First-principles data

Crystal	Symmetry	System	Functional	Remark	Result
sapphire (Al₂O₃)	-	gallium substituting for aluminum complexed with fluorine substituting for oxygen (GaAl–FO), charge 0, spin 1/2, about C1 symmetry, nucleus: F with 3 Al at 1.80 to 2.10 Å, part of the defect, 2.29 Å from the atom with the most spin	PBEsol on HSE06 geometries	this charge is never the stable one; in a test radical the isotropic part was over 25% off the all-electron value	isotropic ¹⁹F hyperfine coupling a 1255 MHz; axial ¹⁹F hyperfine coupling b (A∥ = a + 2b) 96.9 MHz
low-cristobalite SiO₂(101) (single-silanol coverage: 4.9 nm⁻²)	-	band of the torsion of OH bonded to Si (one mode per cell) at the reacting site before the step Si-O-H* + HfCl4 → Si-O-HfCl3* + HCl (earlier: SiCl4 binds at O-H and loses Cl as HCl, then H2O replaces the grafted group's Cl with OH, releasing HCl (three times)), simulation cell of 1.6 nm²	rev-vdW-DF2	such values missed their lab check in r2SCAN+rVV10; less sure, as it couples to atoms that were held	harmonic wavenumber 503 cm-1
hydroxylated monoclinic-phase HfO₂ (1̄11), OH site density 2.3 per nm² terminal plus 2.3 per nm² bridging	-	reaction O-H* + Sb(NMe2)3 → O-Sb(NMe2)2* + HNMe2 (first ligand exchange), surface supercell of 1.31 nm²	r2SCAN+rVV10	-	Bader charge of the reacting O atom at the transition state -1.32 e; Bader charge of the reacting H atom at the transition state 0.57 e; Bader charge of the reacting Sb atom at the transition state 1.65 e; Bader charge of the reacting N atom at the transition state -1.20 e
ordered In₀.₂₅Al₀.₇₅P	P4̄3m	rhenium substituting for aluminum (ReAl), atomically ordered alloy, each species in equilibrium with its pure elemental phase	HSE	a hybrid suits this metal reservoir poorly; not checked against measurements	formation energy with Fermi level in mid gap 3.40 eV; most stable charge with Fermi level in mid gap 0.00 e; formation energy with Fermi level at valence band top (charge +2) 2.20 eV; formation energy with Fermi level at valence band top (charge +1) 2.48 eV; formation energy with Fermi level at valence band top (charge 0) 3.40 eV; formation energy with Fermi level at valence band top (charge -1) 5.46 eV
freestanding rutile-type TiO₂ (P42/mnm) nanosheet with (110) faces and a thickness of 6 cation layers	-	2×1 cell, bare, 2 Y_Ti + 1 V_O per 38 Å² cell, dopants in the second cation layer	one-shot HSE06 on r2SCAN+rVV10 orbitals and geometries	the same calculation in r2SCAN+rVV10 missed its lab check	segregation energy from the film's middle (negative if favorable) -0.277 eV per Y
post-reaction complex of the gas-phase protolysis CuCl + HBr → CuBr + HCl	-	singlet spin state	ωB97X-D3(BJ)	-	H-Cl distance (bond that the reaction forms) 1.29 Å; H-Cl Mayer bond order (bond that the reaction forms) 0.95
amorphous indium gallium oxide with an atomic In:Ga ratio of 1:5	-	O atom (bonded to 3 Ga; 3.00 Å from the defect) at interstitial H (charge +1; as a hydroxyl; nearest metals Ga at 2.4 Å, Ga at 2.5 Å, Ga at 2.6 Å, Ga at 3.0 Å and Ga at 3.4 Å)	r²SCAN	not checked against measurements; a learned potential made the glass; without the cell's charged background, about 0.2 eV higher per unit of positive charge; with the core hole its sign may differ	initial-state O 1s binding-energy shift (relative to its element's mean in the defect-free film) -0.31 eV; initial-state O 1s binding-energy shift (relative to the same atom without the defect) 0.09 eV
Pt	Fm3̄m	W on Pt's site at the 1/2⟨110⟩ 60° dislocation, 1/2⟨110⟩(111) slip system, dislocation line along ⟨110⟩, one defect every 8.3 Å along the dislocation	GGA-PBEsol	the same calculation in r2SCAN missed its lab check in other metals; only the best place tried, as it's hardly bound or is repelled	binding energy to the dislocation (positive if they attract) 0.01 eV